- Zn2SiTe4 [I-42m]: DFT-r2SCAN ε_elec from r2SCAN 8.23
- HgAlSbTe [R3m, rhombohedral]: DFT-r2SCAN ε_elec from r2SCAN 11.57
- cubic SrTiO3 [Pm-3m, cubic]: DFT-r2SCAN ε_elec from r2SCAN 5.62 [measured: electronic permittivity = 6.1 (refractive index squared)]
- stannite Cu2MgSnSe4: DFT-r2SCAN ε_elec from r2SCAN 10.83
- HoAgTe2 [P-421m]: DFT-r2SCAN ε_elec from r2SCAN 9.72
- Ba4Ta2O9 [P63/m]: DFT-r2SCAN ε_elec from r2SCAN 3.63
- spinel ZnIn2O4: DFT-r2SCAN ε_elec from r2SCAN 4.20
- MgCd2Te3 [Cc]: DFT-r2SCAN ε_elec from r2SCAN 6.46